[RPBE] Cu at the Σ13 (431)[-111] symmetric tilt grain boundary in bcc Mo, one solute atom per 1.01 nm² (remark: the same calculation in r2SCAN missed its lab check): segregation energy from a substitutional site in bulk Mo (negative if bound) (most stable site) = -0.60 eV